When tetragonal Cs2CdF5 in P4/mmm is calculated with r2SCAN, the reflectance trough wavelength is 660 nm and the reflectivity at the dip is 5 %.
We ran r2SCAN on tetragonal Pt2ZnAl in P4/mmm and found that its reflectance trough wavelength is 490 nm and its reflectivity at the dip is 40 %.
When orthorhombic Sc3IrPd2 in Cmmm is calculated with r2SCAN, the reflectance trough wavelength is 420 nm and the reflectivity at the dip is 26 %.
When CuPd4Se8 in F-43m is calculated with r2SCAN, the reflectance trough wavelength is 460 nm and the reflectivity at the dip is 53 %.
We ran r2SCAN on orthorhombic HfP2 in Pnma and found that its reflectance trough wavelength is 610 nm and its reflectivity at the dip is 46 %.
When hexagonal MgIrGa in P-6m2 is calculated with r2SCAN, the reflectance trough wavelength is 600 nm and the reflectivity at the dip is 49 %.
We ran r2SCAN+rVV10 on monoclinic Ti2SeS3 in Pm and found that its reflectance trough wavelength is 440 nm and its reflectivity at the dip is 24 %.
When hexagonal YRhAl in P-62m is calculated with r2SCAN, the reflectance trough wavelength is 540 nm and the reflectivity at the dip is 45 %.